When Ag7 Al1 (space group #225) is calculated with GFN1-xTB (tight binding), the mean atomic volume is 18.5 Å3/atom.